Calculated properties

Compound  Space group  Theory  Result
Ba2LaFeO5  No. 14  r2SCAN+U  hole effective mass at 20° from [10−1] 2.8 m_e; hole effective mass at 19° from [101] 5.6 m_e; hole effective mass along the b axis 12 m_e
PbP7  No. 14  r²SCAN  formation energy relative to the convex hull 0.0 meV/atom; cohesive energy (E_coh) 3.36 eV/atom; ρ 3.91 g/cc; ΔEf with SOC -0.029 eV/atom